Formula  Symmetry  Method  Result
Fe3CoGa  No. 166  a learned potential, harmonic, on a structure that the potential relaxed and DFT didn't  frequency of the softest zone-centre optic mode with a machine-learning interatomic potential (negative when imaginary) 111 cm-1; highest Γ-point phonon frequency without LO-TO splitting (machine-learning potential) 287 cm-1; lowest cell-doubling zone-boundary phonon frequency (MLIP, imaginary modes shown as negative) 56 cm-1; wavenumber of the largest imaginary mode from a machine-learned force field (written as negative, 0 if absent) 0 cm-1; phonon ω_max (MLIP) 306 cm-1; mean phonon frequency ⟨ω⟩ (MLIP) 209 cm-1
Na2TlBi  No. 225  a learned potential, harmonic, on a structure that the potential relaxed and DFT didn't  frequency of the softest zone-centre optic mode with a machine-learning interatomic potential (negative when imaginary) 26 cm-1; highest Γ-point phonon frequency without LO-TO splitting (machine-learning potential) 160 cm-1; lowest cell-doubling zone-boundary phonon frequency (MLIP, imaginary modes shown as negative) -28 cm-1; wavenumber of the largest imaginary mode from a machine-learned force field (written as negative, 0 if absent) -28 cm-1; phonon ω_max (MLIP) 171 cm-1